First-principles data

Formula; Symmetry; Case; Functional; Result
F6 Fe1 Fr3; No. 225; (110) facet, thickness t = 13.5 Å; sX-LDA; magnetization M 0.50 μ_B/atom
Ge1 La1 Zr1; No. 139; -; r2SCAN+SOC; DOS within ~0.4 eV of E_F 1.188 states/eV per atom